Simulation summary

We ran HSE06 on r²SCAN geometries on an O atom (bonded to 2 In, 1 Ga and 1 Zn at 1.92 to 2.18 Å) in non-crystalline InGaZnO4 formed by cooling at 3 kelvin per picosecond (defect-free, quenched sample 6) (remark: such values missed their lab check; a learned potential made the glass) and found that its C_Q(¹⁷O) is 1.92 MHz. We ran r²SCAN on the Hf_Al–V_N center in wurtzite AlN (P6_3mc) (charge -2, atom: N with 3 Al at 1.85 to 1.89 Å and 1 Hf at 2.18 Å, 2.2 Å from the defect) (remark: the vacancy's electrons may be shared out unevenly) and found that its ground-state Bader charge of N is -2.28 e and its change in N Bader charge relative to the perfect crystal is 0.12 e. We ran r²SCAN on an additional antimony atom in an amorphous SiBCN matrix containing 8% hydrogen (charge 0, mean over cells' lowest sites) (remark: this method missed its lab check; the glass is a bond-switching model; the guest binds to a flaw of the glass in some cells; an electronic state is unsure) and found that its minimum interatomic distance to Sb is 2.11 angstrom. We ran r²SCAN on a free-standing (101) slab, 1.13 nm thick, of tetragonal Al3Ti (I4/mmm) (D022 structure, 13 atomic layers, both faces Al-terminated and cut 0.87 Å above the next Al layer, 300 K, current along [010]) (remark: not checked against measurements) and found that its width-normalized ballistic conductance at ΔE_F = -0.2 eV is 7.44 G₀/nm, its width-normalized ballistic conductance at ΔE_F = -0.1 eV is 7.25 G₀/nm, its width-normalized ballistic conductance at ΔE_F = +0.1 eV is 5.26 G₀/nm and its width-normalized ballistic conductance at ΔE_F = +0.2 eV is 4.82 G₀/nm. We ran r²SCAN ΔSCF on HSE06 geometries on an added N atom (bonded to 1 N at 1.56 Å, 2 Al at 1.90 to 2.02 Å and 1 Zn at 2.15 Å; 1.1 Å into the amorphous Al2O3 from the interface) at an O vacancy with 2 N in place of 2 O beside it (charge +2; 0.6 Å into the amorphous Al2O3 from the interface) in a stack of amorphous Al2O3/amorphous InGaZnO4 heterostructure (remark: atoms' shifts narrowly missed their lab check; one small model of the interface; includes a wider rearrangement of the stack; an unsure alignment; atoms move off their sites) and found that its core-level N 1s binding energy (on a scale that puts the mean O 1s line of the amorphous Al2O3 at 531 eV, calibrated to one measured line of each element) is 397.88 eV. When a single Ti adatom on Ru(0001) under 1.5% of biaxial compression is calculated with r²SCAN+rVV10, the adatom–Ru bond length (shortest) at the most stable site is 2.37 angstrom, the adatom height at the lowest-energy site, relative to the outermost atom of the clean surface is 1.79 angstrom, the net Bader charge at the lowest-energy adsorption site is 1.13 e, the absolute Hirshfeld spin moment of the adatom at its most stable site is 0.00 μ_B and the hcp−fcc hollow-site energy difference is -0.372 eV. When the gas-phase dissociative ionization e⁻ + SiH(NMe2)3 → SiH(NMe2)2 + NMe2⁺ (rearranged) + 2 e⁻ is calculated with B2GP-PLYP-D3(BJ)//ωB97X-D3(BJ) (remark: not checked against measurements), the thermodynamic threshold energy at 0 K is 9.85 eV. We ran r²SCAN with HSE06 band edges + a polaron self-interaction correction on Be_Dy in cubic Dy2O3 (on the 8a site with 6 O neighbours at a mean 2.28 Å) (remark: this method missed its lab check on levels) and found that its zero-phonon energy for electron capture at a centre of charge 0 is 3.97 eV, its Franck–Condon shift for electron capture at charge 0 is 1.11 eV, its mean phonon energy of the q → q − 1 electron-capture transition with q = 0 is 46 meV, its lower bound on the Huang–Rhys factor S for electron capture in charge state 0 is 24.1, its classical ΔE_b for nonradiative electron capture at charge 0 is 1.84 eV and its 300 K emission peak width (FWHM) for capture of a CBM electron by the 0 charge state is 0.63 eV.